We ran DFT-PBE on AlGaNP (Cm, No. 8) (-1% biaxial strain in the (010) plane) (remark: doubtful: the gap is so narrow that the bands may be inverted) and found that its directional harmonic mean hole mass ⟨1/m$_h$*⟩⁻¹ is 0.384 mₑ.
We ran DFT (LDA) on selenium (P3$_1$21, No. 152) (remark: doubtful: the gap is so narrow that the bands may be inverted) and found that its directional harmonic mean hole mass ⟨1/m$_h$*⟩⁻¹ is 0.125 mₑ. Experimentally, it has a hole mass of 1.4 m_e (trigonal, density-of-states).
When Al$_4$AsP$_3$ (R3m, No. 160) (+6.75% shear strain between [1-100] and [0001]) is calculated with DFT-PBE, the directional harmonic mean hole mass ⟨1/m$_h$*⟩⁻¹ is 0.328 mₑ, the total energy per atom referenced to zero strain is 12.76 meV atom⁻¹ and the shear component of the stress tensor is 2.863 GPa.
When Hf$_3$ZrO$_8$ (hafnium zirconium oxide) (I-42m, No. 121) is calculated with DFT-PBE (remark: doubtful), the directional harmonic mean hole mass ⟨1/m$_h$*⟩⁻¹ is 1.609 mₑ.
When Cu4SSe (Amm2) is calculated with PW91, the directional harmonic mean hole mass ⟨1/m$_h$*⟩⁻¹ is 0.316 mₑ.
We ran DFT-PBE on CaCuV$_4$O$_{12}$ (calcium copper vanadium oxide) (P-1, No. 2) (remark: doubtful) and found that its directional harmonic mean hole mass ⟨1/m$_h$*⟩⁻¹ is 3.914 mₑ.
We ran DFT-r2SCAN on a freestanding sheet of SeSn$_2$Te (+3% biaxial strain in its plane) and found that its directional harmonic mean hole mass ⟨1/m$_h$*⟩⁻¹ is 0.124 mₑ, its total energy per atom referenced to zero strain is 15.05 meV atom⁻¹ and its average in-plane stress (tensile positive) is 1.333 N/m.
When RbNaPb$_2$Cl$_6$ (rubidium sodium lead chloride) (P4/mmm, No. 123) (at 1.5 GPa) is calculated with DFT (LDA), the directional harmonic mean hole mass ⟨1/m$_h$*⟩⁻¹ is 0.114 mₑ.
We ran DFT-PBE on HfZrTi$_2$O$_8$ (hafnium zirconium titanium oxide) (C222, No. 21) (remark: doubtful) and found that its directional harmonic mean hole mass ⟨1/m$_h$*⟩⁻¹ is 2.583 mₑ.
When lithium hexafluoroarsenate (R-3, No. 148) (+2% biaxial strain in the (10-10) plane) is calculated with DFT-PBE (remark: doubtful), the directional harmonic mean hole mass ⟨1/m$_h$*⟩⁻¹ is 9.181 mₑ.
We ran DFT (LDA) on a freestanding sheet of cadmium(II) chloride (remark: doubtful) and found that its directional harmonic mean hole mass ⟨1/m$_h$*⟩⁻¹ is 1.062 mₑ.
When a sheet of Mo2SSe3 (-0.75% biaxial strain in its plane) is calculated with GFN1-xTB (tight binding) (remark: doubtful), the directional harmonic mean hole mass ⟨1/m$_h$*⟩⁻¹ is 2.337 mₑ.
When GeN$_4$SiZn$_2$ (Pc, No. 7) (+2.25% biaxial strain in the (001) plane) is calculated with PBE+D3, the directional harmonic mean hole mass ⟨1/m$_h$*⟩⁻¹ is 1.096 mₑ.
We ran PBE+D3 on seifertite (SiO2) (Pbcn) and found that its directional harmonic mean hole mass ⟨1/m$_h$*⟩⁻¹ is 1.077 mₑ.
When ScGaAl$_2$O$_6$ (scandium gallium aluminum oxide) (Cm, No. 8) is calculated with rSCAN (remark: doubtful), the directional harmonic mean hole mass ⟨1/m$_h$*⟩⁻¹ is 3.573 mₑ.
We ran DFT-PBE on Pb$_4$SeTe$_5$Zn$_2$ (Pm, No. 6) (+1% uniaxial strain along [100], other dimensions held) (remark: doubtful) and found that its directional harmonic mean hole mass ⟨1/m$_h$*⟩⁻¹ is 0.623 mₑ.
We ran rev-vdW-DF2 on WO2F2 (Pmc21) (-1% biaxial strain in the (100) plane) (remark: doubtful) and found that its directional harmonic mean hole mass ⟨1/m$_h$*⟩⁻¹ is 1.710 mₑ.
We ran DFT-PBEsol on Ge$_2$MgN$_4$Sn (Cm, No. 8) (+1.2% biaxial strain in the (001) plane) (remark: doubtful) and found that its directional harmonic mean hole mass ⟨1/m$_h$*⟩⁻¹ is 0.860 mₑ.
When ScAlN$_2$ (scandium aluminum nitride) (R-3m, No. 166) (+2% biaxial strain in the (11-20) plane) is calculated with DFT-PBE, the directional harmonic mean hole mass ⟨1/m$_h$*⟩⁻¹ is 0.469 mₑ, the total energy per atom referenced to zero strain is 11.92 meV atom⁻¹ and the average in-plane normal stress (+ tensile, − compressive) is 9.453 GPa.
We ran SCAN on HfO$_8$Si$_2$Zr (Pm, No. 6) (remark: doubtful) and found that its directional harmonic mean hole mass ⟨1/m$_h$*⟩⁻¹ is 3.172 mₑ.
When Ga$_3$AlN$_4$ (gallium aluminum nitride) (P3m1, No. 156) (+0.8% uniaxial strain along [0001]) is calculated with PBEsol+D3, the directional harmonic mean hole mass ⟨1/m$_h$*⟩⁻¹ is 0.501 mₑ, the total energy per atom referenced to zero strain is 0.779 meV atom⁻¹ and the uniaxial stress (tension positive) is 2.808 GPa.
We ran r2SCAN+rVV10 on WMo$_3$Te$_8$ (tungsten molybdenum telluride) (Pmm2, No. 25) (+0.8% biaxial strain in the (010) plane) and found that its directional harmonic mean hole mass ⟨1/m$_h$*⟩⁻¹ is 1.278 mₑ.
When Al3As2Sb (I-4m2) is calculated with DFT-PBE, the directional harmonic mean hole mass ⟨1/m$_h$*⟩⁻¹ is 0.198 mₑ.
When trigonal cesium antimony chloride (P321, No. 150) is calculated with DFT-r2SCAN, the directional harmonic mean hole mass ⟨1/m$_h$*⟩⁻¹ is 0.860 mₑ.